| Compound | Space group | Theory | Remark | E_f [eV/atom] |
|---|---|---|---|---|
| Mo4TaTi | No. 216 | TM | doubtful: it includes the strain energy of another functional's geometry | 0.03 |